formula	space group	system	functional	remark	E_strain [meV/atom]
CuAu-ordered GaSb0.5As0.5	P-4m2	+2.25% biaxial strain in the (100) plane, other dimensions held	B3LYP	doubtful: it includes the strain energy of another functional's geometry	-8.247